formula; space group; system; method; result; expt.
rhombohedral Gd2Co17; -; -; DFT-r2SCAN; "electrons per atom (filled shells, Gd 5d) 2.6; band centre from the Fermi level (filled shells, Gd 5d) -2.87 eV; electrons per atom (filled shells, Gd 4f) 7.0; band centre from the Fermi level (filled shells, Gd 4f) -4.84 eV; electrons per atom (filled shells, Co 3d) 7.7; band centre from the Fermi level (filled shells, Co 3d) -2.90 eV"; -
LuMoO4Cl; P-1, no. 2; -; DFT-r2SCAN; "hole mass (along c) 0.66 m_e; hole mass (normal to the bc plane) 30 m_e"; -
Li4RhIrGa2; P-4m2; -; DFT-r2SCAN; "reflectance (450 nm) 59 %; reflectance (550 nm) 65 %; reflectance (633 nm) 66 %; reflectance (650 nm) 66 %"; -
KSrFeCmO6; F-43m, no. 216; -; r²SCAN+U; states at the Fermi level 0.040 per eV per atom; -
MgC2; P42/mnm, no. 136; -; DFT-r2SCAN; "shear modulus 29.2 GPa; Young's modulus 78.4 GPa; Poisson ratio 0.34; density 2.10 g/cm³; hydrostatic bulk modulus 79.5 GPa; universal anisotropy index 5.6"; density 2.07 g/cm³ (tetragonal)
Y2VNi9; P4/mmm, no. 123; -; DFT-r2SCAN; "nearest neighbours (Ni–Ni) 2.44 Å; nearest neighbours (V–Ni) 2.44 Å; nearest neighbours (Y–Ni) 2.64 Å"; -
ZnSb2O(PO4)2; P212121, no. 19; -; DFT-r2SCAN; "hole mass (along b) 2.1 m_e; hole mass (along a) 2.3 m_e; hole mass (along c) 21 m_e"; -
Mg5Sn2Ge2; Cmce, no. 64; -; DFT-r2SCAN; "mean Bader basin volume (Mg) 7.2 Å³; mean Bader basin volume (Sn) 42.6 Å³; mean Bader basin volume (Ge) 36.9 Å³"; -
Sr6Ni2RuO12; C2/m; -; r²SCAN+U; "states at the Fermi level per eV per atom of its element (Sr 4d) 0.033; states at the Fermi level per eV per atom of its element (Ni 3d) 0.10; states at the Fermi level per eV per atom of its element (Ru 4d) 1.86; states at the Fermi level per eV per atom of its element (O 2p) 0.30"; -
Sr2MnGaS5; P1; -; DFT-r2SCAN; "elastic constant (C24) 0.0 GPa; elastic constant (C25) 4.7 GPa; elastic constant (C26) 0.0 GPa; elastic constant (C34) 0.0 GPa; elastic constant (C35) -2.6 GPa; elastic constant (C36) 0.0 GPa"; -
YMnSn2; Pbam, no. 55; -; DFT-r2SCAN; "electrons per atom (filled shells, Sn 5p) 3.0; band centre from the Fermi level (filled shells, Sn 5p) -2.69 eV"; -
Ba2CaAmO6; P21/c, no. 14; -; DFT-r2SCAN; "computed least direct gap 0.53 eV; computed band gap with spin-orbit coupling 0.52 eV"; -
Li2SmGdF8; I-4; -; DFT-r2SCAN; "hole mass (in the ab plane) 26 m_e; hole mass (along c) 22 m_e"; -
Na3BiPu2Te6; C2/m, no. 12; -; r²SCAN+rVV10; "electron mass (along b) 16 m_e; electron mass (at 2° from a) 22 m_e"; -
GaHf3N2; P63/mmc, no. 194; -; DFT-r2SCAN; volume 14.1 Å³ per atom; -
Na2ZrOsO6; Fm-3m, no. 225; -; DFT-r2SCAN; "interband ε2 (3 eV) 8.3; interband ε2 (5 eV) 2.1"; -
C14H14O2; P-1, no. 2; -; r²SCAN+rVV10; "energy above hull 165 meV/atom; cohesive energy 5.03 eV/atom; density 1.40 g/cm³"; -
Bi2CoO3(SO4); Pbcm; -; r²SCAN+U+rVV10; "electrons per atom (filled shells, S 3p) 1.2; band centre from the valence band top (filled shells, S 3p) -7.08 eV; electrons per atom (filled shells, O 2p) 5.0; band centre from the valence band top (filled shells, O 2p) -3.43 eV"; -
BaTeSe4; C2/c, no. 15; -; DFT-HSE06; computed band gap with spin-orbit coupling 0.00 eV; -
W2CoB2; Immm, no. 71; -; DFT-r2SCAN; "absorption of a small sphere in water (400 to 700 nm) 11 μm²/μm³; absorption of a small sphere in water (700 to 1350 nm) 4.6 μm²/μm³"; -
Rh4AuZn5; P4/mmm, no. 123; -; DFT-r2SCAN; "reflectance (450 nm) 57 %; reflectance (550 nm) 56 %; reflectance (633 nm) 57 %; reflectance (650 nm) 57 %"; -
Zr2Ni2Cu; P4/mbm; -; DFT-r2SCAN; energy of formation -0.33 eV per atom; -
Y5In2Ga2; Cmce, no. 64; -; DFT-r2SCAN; "electrons per atom (filled shells, Y 4d) 1.9; band centre from the Fermi level (filled shells, Y 4d) -1.65 eV; electrons per atom (filled shells, In 5s) 1.2; band centre from the Fermi level (filled shells, In 5s) -5.58 eV; electrons per atom (filled shells, In 5p) 2.4; band centre from the Fermi level (filled shells, In 5p) -1.54 eV"; -
Rb2BaCd2Se4; C2/m, no. 12; -; r²SCAN+rVV10; volume 32.9 Å³ per atom; -
ScAs; P63/mmc, no. 194; -; DFT-r2SCAN; mean interband ε2 from 800 to 2500 nm 12; -
BeGaF5; C2/c, no. 15; -; DFT-r2SCAN; distance to the next valence band 0.09 eV; -
Ba4Pt2Bi5; P2/m, no. 10; -; r²SCAN+rVV10; "states at the Fermi level per eV per atom of its element (Ba 5d) 0.20; states at the Fermi level per eV per atom of its element (Pt 5d) 0.36; states at the Fermi level per eV per atom of its element (Bi 6s) 0.022; states at the Fermi level per eV per atom of its element (Bi 6p) 0.40"; -
C16H12Ag2N8; P-1, no. 2; -; DFT-HSE06; computed band gap 3.58 eV; -
CoRh2Ir9; P4/mmm, no. 123; 193Ir Mössbauer resonance; DFT-r2SCAN; mean isomer shift against Ir metal 0.29 mm/s; -
InAl4Sb5; Imm2, no. 44; -; r²SCAN+rVV10; distance to the next valence band 0.00 eV; -
HfFe4Pt; F-43m, no. 216; -; DFT-r2SCAN; volume 13.6 Å³ per atom; -
K2VBr4; Cmmm, no. 65; -; r²SCAN+U+rVV10; net moment 0.43 μB per atom; -